At the r2SCAN+U with independent particles and HSE06's gap level, V2SiO4 (Fd-3m, No. 227) (gap: HSE06, wavelength: 589, thickness: 500) shows a variation of the optical absorption onset with polarisation of 0.35 eV, an α at λ = 589 nm of 0.00 per μm, a photovoltaic efficiency limit for an absorber thickness of 500 nm of 3.2 %, an ion-clamped dielectric constant within the independent-particle approximation (IPA) of 4.21 and a νd of 16.8.